DFT results

inverse Heusler Mn2CoAl (F-43m, no. 216); PBEsol (remark: doubtful); volume 11.2 Å³ per atom
Mn (Fm-3m, no. 225); PBEsol; lattice constant a 3.460 Å